Computed values

* Si4GeC3 (P-43m): DFT (PBEsol) enthalpy of mixing ΔH_mix from the F-43m end members SiC and SiGe 391.3 meV/atom
* Si4Ge3C (P-43m): DFT (r2SCAN) (remark: doubtful: it includes the strain energy of another functional's geometry) enthalpy of mixing ΔH_mix from the F-43m end members SiC and SiGe 284.8 meV/atom